DFT results

HfNb3V2N6 (P3m1) | r2SCAN | average DOS within approximately ±0.4 eV of the Fermi level 0.306 states/eV per atom